Computed values

With r2SCAN+rVV10 with HSE06 band edges, we obtain for $\mathrm{Sb_{P}}$ in Ca$_6$Sb$_2$AsP (space group P2$_1$/c) an E(0/+1) - E$_{VBM}$ of 0.20 eV and a donor ionization energy (0/+1) of 1.50 eV.

Calculations on CsScMo2O8 (space group P-3m1) with r2SCAN yield a ΔE$_f$ of -2.59 eV/atom.

With r2SCAN, we obtain for migration of the Ge interstitial in zinc-blende aluminium arsenide (q = 0) an E$_{mig}$ for diffusion in three dimensions of 0.68 eV.

With r2SCAN, we obtain for KTe$_3$O$_6$F (0001) (space group R$\bar{3}$) (top layer K, then 3 O) a calculated surface band gap of 3.68 eV.